Calculated properties

gaseous InF2(OCH3) / ωB97M-V//r2SCAN+rVV10 (remark: only r2SCAN+rVV10 has a lab check's verdict) / dimerisation energy (per dimer, negative if bound) -2.59 eV
gaseous GaI3 / ωB97M-V//r2SCAN+rVV10 (remark: only r2SCAN+rVV10 has a lab check's verdict) / dimerisation energy (per dimer, negative if bound) -0.79 eV
gaseous AlF2Cl / rev-vdW-DF2//r2SCAN+rVV10 (remark: only r2SCAN+rVV10 has a lab check's verdict) / dimerisation energy (per dimer, negative if bound) -1.88 eV